Calculated properties

r2SCAN+rVV10 predicts that AlAsS₄ (P222) has a mh* along b of 1.3 m_0, a hole eff. mass (a direction) of 2.6 m_0 and a c-axis hole mass mh,c of 5.3 m_0.